Computed values

[DFT-r2SCAN] amorphous HfO2 surface with 6.7 OH per square nanometre, recoil ejection of Hf(OH) from the surface, kick along the outward normal to the group Hf(OH) as a whole, which has 6 Hf-O bonds to the surface and whose Hf lies 2.22 Å below the highest atom, 1.19 nm² cell at 0 K (remark: a learned potential made the glass): mean d_Hf-O to the surface prior to the kick = 2.18 angstrom, Hf-O bond distance internal to the group, pre-kick = 2.02 angstrom, O-H bond distance internal to the group, pre-kick = 0.96 angstrom, net Bader (AIM) charge on the group in the pre-recoil state = 1.96 e, QTAIM charge of the kicked Hf atom prior to the kick = 2.65 e, mean Bader charge on the bonded O neighbors before the kick = -1.32 e